crystal; symmetry; theory; result
CoPd3Cu2; P4/mmm; r²SCAN; "3d-projected electron count per Co site in the occupied bands 7.6; band center ε_3d − EF of occupied Co states -2.73 eV; 4d-projected electron count per Pd site in the occupied bands 9.4; band center ε_4d − EF of occupied Pd states -2.91 eV; 3d-projected electron count per Cu site in the occupied bands 9.8; band center ε_3d − EF of occupied Cu states -2.22 eV"
Sc6P2Te3S; C2/m; r²SCAN; "wavelength of the dip in R(λ) 470 nm; reflectivity at the dip wavelength 28 %"
nickeline (nickel arsenide); -; r²SCAN; "volume-normalized absorption cross section of a small nanosphere in water (400–700 nm) 24 μm²/μm³; volume-normalized absorption cross section of a small nanosphere in water (700–1350 nm) 4.1 μm²/μm³"
C14H8Br2; C2/c; r2SCAN+rVV10 shifted to the HSE06 gap; "static index of refraction (electronic only) 2.01; electronic dielectric constant 4.04; refractive index at 589 nm 2.12; long-wavelength Δn 0.670; refractive-index anisotropy at 589 nm 0.821; Abbe number 11"